We ran r2SCAN on Sc3PuS6 (P2_1/m, monoclinic) and found that its average volume of scandium atoms by Bader partitioning is 10.2 Å^3, its average volume of plutonium atoms by Bader partitioning is 19.3 Å^3 and its average volume of sulfur atoms by Bader partitioning is 26.0 Å^3. We ran r2SCAN on YPdPt (Cmcm, orthorhombic) and found that its average volume of yttrium atoms by Bader partitioning is 14.1 Å^3, its average volume of palladium atoms by Bader partitioning is 20.1 Å^3 and its average volume of platinum atoms by Bader partitioning is 22.6 Å^3. We ran r2SCAN+rVV10 on C14H18N2S6 (P-1, triclinic) and found that its average volume of carbon atoms by Bader partitioning is 8.8 Å^3, its average volume of hydrogen atoms by Bader partitioning is 6.4 Å^3, its average volume of nitrogen atoms by Bader partitioning is 10.3 Å^3 and its average volume of sulfur atoms by Bader partitioning is 27.2 Å^3. When Ni4B3 (Pnma) is calculated with r2SCAN, the average volume of nickel atoms by Bader partitioning is 9.2 Å^3 and the average volume of boron atoms by Bader partitioning is 6.9 Å^3. We ran r2SCAN+rVV10 on Ag2MgInSe4 (I-4, tetragonal) and found that its average volume of silver atoms by Bader partitioning is 23.1 Å^3, its average volume of magnesium atoms by Bader partitioning is 6.9 Å^3, its average volume of indium atoms by Bader partitioning is 21.1 Å^3 and its average volume of selenium atoms by Bader partitioning is 34.9 Å^3. When BaSrAgZn (F-43m, cubic) is calculated with r2SCAN, the average volume of barium atoms by Bader partitioning is 29.9 Å^3, the average volume of strontium atoms by Bader partitioning is 22.9 Å^3, the average volume of silver atoms by Bader partitioning is 38.7 Å^3 and the average volume of zinc atoms by Bader partitioning is 36.0 Å^3. We ran r2SCAN on ScCoGa (P-62m, hexagonal) and found that its average volume of scandium atoms by Bader partitioning is 10.8 Å^3, its average volume of cobalt atoms by Bader partitioning is 17.8 Å^3 and its average volume of gallium atoms by Bader partitioning is 17.7 Å^3. We ran r2SCAN+rVV10 on Ba4Co2Se4I5 (I4/m, tetragonal) and found that its average volume of barium atoms by Bader partitioning is 28.1 Å^3, its average volume of cobalt atoms by Bader partitioning is 12.3 Å^3, its average volume of selenium atoms by Bader partitioning is 30.8 Å^3 and its average volume of iodine atoms by Bader partitioning is 49.2 Å^3. We ran r2SCAN+rVV10 on RbBaAlTe3 (Cmcm, orthorhombic) and found that its average volume of rubidium atoms by Bader partitioning is 30.8 Å^3, its average volume of barium atoms by Bader partitioning is 29.3 Å^3, its average volume of aluminum atoms by Bader partitioning is 9.7 Å^3 and its average volume of tellurium atoms by Bader partitioning is 57.5 Å^3. When Nb2GaC (R3m, rhombohedral) is calculated with r2SCAN, the average volume of niobium atoms by Bader partitioning is 13.9 Å^3, the average volume of gallium atoms by Bader partitioning is 19.0 Å^3 and the average volume of carbon atoms by Bader partitioning is 10.9 Å^3. We ran r2SCAN on CeEuV2O8 (I-4m2) and found that its average volume of cerium atoms by Bader partitioning is 16.1 Å^3, its average volume of europium atoms by Bader partitioning is 15.4 Å^3, its average volume of vanadium atoms by Bader partitioning is 7.5 Å^3 and its average volume of oxygen atoms by Bader partitioning is 15.7 Å^3. When VNi6Cu (P-6m2, hexagonal) is calculated with r2SCAN, the average volume of vanadium atoms by Bader partitioning is 9.2 Å^3, the average volume of nickel atoms by Bader partitioning is 11.1 Å^3 and the average volume of copper atoms by Bader partitioning is 10.3 Å^3.